Calculated properties

At the HSE06 level, an O vacancy with added F near the interface of amorphous ZrO2 on amorphous Al2O3 (1.9 Å into the amorphous Al2O3 from interface 1) (remark: one site in one model; includes a wider rearrangement of the stack; not checked against measurements) shows a binding energy (positive if bound) relative to interstitial F 5.5 Å into the amorphous Al2O3, Fermi level at the CBM of amorphous ZrO2 of -0.30 eV.